1. Ta₂VSe₄S₂ [R3m]: r2SCAN+rVV10 μ_0M_s 0.16 T, DOS spin polarization at EF -1 %
2. MoC₃OS₂Cl₇ [Pc]: r2SCAN+U+rVV10 μ_0M_s 0.038 T
3. ScZrTi [P-3m1]: r2SCAN μ_0M_s 0.12 T, DOS spin polarization at EF -12 %
4. Fe6CoIr [P4/mmm]: r2SCAN μ_0M_s 2.32 T, DOS spin polarization at EF -23 %
5. Co₅Pt [Cmmm]: r2SCAN μ_0M_s 1.64 T, DOS spin polarization at EF -63 %
6. Nb₃Fe₄B₇ [Cmcm]: r2SCAN μ_0M_s 0.51 T, DOS spin polarization at EF 2 %
7. BaMg₂Ni₉ [R-3m]: r2SCAN μ_0M_s 0.27 T, DOS spin polarization at EF -48 %
8. Ti₄VIr₅ [Pmmm]: r2SCAN μ_0M_s 0.029 T, DOS spin polarization at EF -14 %